{"compound": "the gas-phase reaction GeMe2F2 → GeMe2F + F", "method": "ωB97M(2)//PBE0-D3(BJ)", "enthalpy of bond dissociation at 298 K [kJ mol⁻¹]": 559.8}
{"compound": "gas-phase reaction RhCp(C2H4)(CO) → RhCp(CO) + C2H4", "method": "r2SCAN-D4//PBE0-D3(BJ)", "remark": "not checked against measurements; the program warned about an electronic state; a ground state's spin is unsure", "enthalpy of bond dissociation at 298 K [kJ mol⁻¹]": 211.4}
{"compound": "the gas-phase reaction BH2(SiMe3) → BH2 + SiMe3", "method": "r2SCAN-D4//PBE0-D3(BJ)", "remark": "not checked against measurements", "enthalpy of bond dissociation at 298 K [kJ mol⁻¹]": 336.6}
{"compound": "gas-phase reaction LaCp2Et → LaCp2 + Et", "method": "ωB97M(2)//PBE0-D3(BJ)", "remark": "not checked against measurements", "enthalpy of bond dissociation at 298 K [kJ mol⁻¹]": 256.5}
{"compound": "gas-phase reaction GeMe3F → GeMe3 + F", "method": "ωB97M(2)//PBE0-D3(BJ)", "enthalpy of bond dissociation at 298 K [kJ mol⁻¹]": 562.6}
{"compound": "gas-phase reaction Lu(NH2)3 → Lu(NH2)2 + NH2", "method": "CCSD(T)//PBE0-D3(BJ)", "remark": "not checked against measurements", "enthalpy of bond dissociation at 298 K [kJ mol⁻¹]": 400.5}
{"compound": "the gas-phase reaction Hf(SiH3)(NMe2)3 → Hf(NMe2)3 + SiH3", "method": "CCSD(T)//PBE0-D3(BJ)", "remark": "not checked against measurements", "enthalpy of bond dissociation at 298 K [kJ mol⁻¹]": 301.2}
{"compound": "gas-phase reaction Ru(CO)5 → Ru(CO)4 + CO", "method": "ωB97M(2)//PBE0-D3(BJ)", "remark": "this method missed its lab check", "enthalpy of bond dissociation at 298 K [kJ mol⁻¹]": 137.7}